Sb-doped diamond (Fd-3m) with [Sb] = 5.5×10²¹ cm⁻³ (3.12 at.% on C sites), periodic neutral impurities, r2SCAN lattice of the undoped host, spin-orbit coupling neglected
functional: TASK on r²SCAN geometries
remark: not checked against measurements
free electrons per dopant: 1

HfS2 (P-3m1) with Cl on 2.08% of the S sites (6.2×10²⁰ cm⁻³), bulk layered crystal, periodic array of neutral dopants, at the undoped r2SCAN+rVV10 lattice, no spin-orbit coupling
functional: LAK on r²SCAN+rVV10 geometries
remark: not checked against measurements
free electrons per dopant: 1

heavily doped AlAs (F-43m) with 1.56% substitution of As by Se ([Se] = 3.4×10²⁰ cm⁻³), periodic neutral impurities, r2SCAN lattice of the undoped host, spin-orbit coupling neglected
functional: DFT (r2SCAN)
remark: not checked against measurements
free electrons per dopant: 1

InGaZnO4 (R3m) with Sb on 4% of the Zn sites (4.9×10²⁰ cm⁻³), crystal with Ga and Zn in separate layers, periodic array of neutral dopants, at the undoped r2SCAN lattice, site symmetry m, no spin-orbit coupling
functional: LAK on r²SCAN geometries
remark: not checked against measurements; one dopant per cell can't show mixed charge states
free electrons per dopant: 1

substitutionally doped 2H-MoS₂ (P63/mmc, I on S, site fraction 6.25%, N_I = 2.3×10²¹ cm⁻³), non-SOC calculation, bulk layered phase, ordered array of charge-neutral dopants, undoped lattice constants from r2SCAN+rVV10
functional: HSE06 on r²SCAN+rVV10 geometries
remark: not checked against measurements; one dopant per cell can't show mixed charge states
free electrons per dopant: 1

MgZnO2 (Pmc21) with Si on 3.12% of the Zn sites (6.6×10²⁰ cm⁻³), ordered alloy, periodic array of neutral dopants, at the undoped r2SCAN lattice, no spin-orbit coupling
functional: TASK on r²SCAN geometries
remark: not checked against measurements
free electrons per dopant: 2

MgZnO₂:Cl (space group Pmc2₁) with Cl substituting 6.25% of O, [Cl_O] = 2.6×10²¹ cm⁻³, ordered alloy, periodic array of neutral dopants, site beside 2 Mg and 2 Zn, at the undoped r2SCAN lattice, site symmetry m, no spin-orbit coupling
functional: HSE06 on r²SCAN geometries
remark: not checked against measurements; another form is close in energy, and other methods may prefer it
free electrons per dopant: 1

cubic SrTiO₃ (Pm-3m) with Y at 6.25% of the Sr positions and a dopant density of 1.0 × 10²¹ /cm³, periodic neutral impurities, r2SCAN lattice of the undoped host, spin-orbit coupling neglected
functional: DFT (r2SCAN)
remark: not checked against measurements; forms that distort the whole host were lower
free electrons per dopant: 1

GaSb (space group F-43m) doped with Ge to 1.1×10²¹ cm⁻³ (6.25% substitution of Ga), periodic doping, neutral charge state, lattice vectors held at pristine r2SCAN+rVV10 values, SOC off
functional: LAK on r²SCAN geometries
remark: not checked against measurements
free electrons per dopant: 1

R3m InGaZnO₄ with Sc substituted for 6.25% of the Zn atoms (7.7×10²⁰ cm⁻³), layered Ga/Zn ordering, periodically repeated neutral impurities, r2SCAN lattice of the pure host crystal, spin-orbit coupling not included
functional: DFT (r2SCAN)
remark: not checked against measurements
free electrons per dopant: 1

Zn₂SnO₄ (P₄₁₂₂), with 12.5% of Sn replaced by Ta (1.5 × 10^21 cm^-3), periodic neutral impurities, r2SCAN lattice of the undoped host, spin-orbit coupling neglected
functional: HSE06 on r²SCAN geometries
remark: not checked against measurements
free electrons per dopant: 1
calculated bandgap of the undoped material: 3.226 eV

Si-doped InAlP₂ (P-4m2, 6.25% of Al sites substituted, 6.8×10²⁰ cm⁻³), ordered alloy, neutral dopants in a periodic supercell, undoped r2SCAN lattice parameters, without SOC
functional: TASK on r²SCAN geometries
remark: not checked against measurements
free electrons per dopant: 1